{"formula": "hafnium nitride", "sg": "Fm-3m, #225", "case": "Nb substitutional on Hf (Nb_Hf)", "xc": "RPBE on r2SCAN geometries", "remark": "not checked against measurements", "solution energy of Nb relative to bulk Nb and bulk Hf [eV]": 1.14}
{"formula": "CH3OH* → CH2OH* + H* on Mo(321) already carrying 3.0 × 10¹⁴ (CH3)3CN/cm²", "case": "1.67 nm² cell", "xc": "rev-vdW-DF2", "remark": "this method missed its lab check on clean surfaces' barriers; the layer has a lower arrangement that the search missed; the layer rearranges into a higher form than its reference, and a lower one may exist; the search may have missed a lower arrangement of the layer; any barrier to entering the layer is left out", "E_TS − E(gas-phase reactant) [eV]": -0.02}
{"formula": "the reaction CH3CCH* → CH3C* + CH* on Co/Si-terminated CoSi2(110)", "xc": "rev-vdW-DF2", "remark": "this method missed its lab check", "activation energy from the adsorbed reactant [eV]": 1.80, "E_TS − E(gas-phase reactant) [eV]": -0.72}
{"formula": "loss of one H atom from adsorbed N2H4 to the Ir(100) surface, leaving NH2NH* and H*", "xc": "RPBE//rev-vdW-DF2", "remark": "not checked against measurements", "energy of reaction with all species adsorbed separately [eV]": -0.25}